DFT results

Crystal	Space group	Theory	Conduction-electron plasma energy [eV]
AgCuSnTe3 (silver copper tin telluride)	P2_1/m, #11	r2SCAN+rVV10, from the optical spectrum	3.69